With ωB97M-V//ωB97X-D3(BJ), we obtain for gaseous Zn(O2CH) (name: (formato)zinc) a Zn 4s contribution to the orbital from which the electron is removed in vertical ionisation of 67 %, an O 2p contribution to the orbital from which the electron is removed in vertical ionisation of 17 %, an ionized-orbital character not attributable to occupied free-atom shells (vertical ionization) of 11 % and a root-mean-square orbital radius r_rms of the electron removed by vertical ionization of 1.8 angstrom.

Calculations on gaseous ZnF (name: zinc monofluoride) with ωB97M-V//ωB97X-D3(BJ) yield a Zn 4s contribution to the orbital from which the electron is removed in vertical ionisation of 74 %, a F 2p contribution to the orbital from which the electron is removed in vertical ionisation of 13 %, an ionized-orbital character not attributable to occupied free-atom shells (vertical ionization) of 12 % and a root-mean-square orbital radius r_rms of the electron removed by vertical ionization of 1.6 angstrom.

Calculations on gaseous Zn(OtBu) (name: (tert-butoxo)zinc) with ωB97M-V//ωB97X-D3(BJ) yield a Zn 4s contribution to the orbital from which the electron is removed in vertical ionisation of 62 %, an O 2p contribution to the orbital from which the electron is removed in vertical ionisation of 20 %, an ionized-orbital character not attributable to occupied free-atom shells (vertical ionization) of 11 % and a root-mean-square orbital radius r_rms of the electron removed by vertical ionization of 1.9 angstrom.

Calculations on gaseous ZnH (name: zinc monohydride) with ωB97M-V//ωB97X-D3(BJ) yield a Zn 4s contribution to the orbital from which the electron is removed in vertical ionisation of 48 %, a H 1s contribution to the orbital from which the electron is removed in vertical ionisation of 36 %, an ionized-orbital character not attributable to occupied free-atom shells (vertical ionization) of 15 % and a root-mean-square orbital radius r_rms of the electron removed by vertical ionization of 1.8 angstrom.